First-principles data

An O atom (bonded to 2 Ga and 1 Zn at 1.86 to 1.97 Å) in low-density amorphous structure of InGaZnO4 at 4.75 grams per cubic centimetre (defect-free, quenched sample 1) was studied in r²SCAN (remark: such values missed their lab check; a learned potential made the glass), where its C_Q(¹⁷O) equals 5.03 MHz and its quadrupole asymmetry parameter η equals 0.17.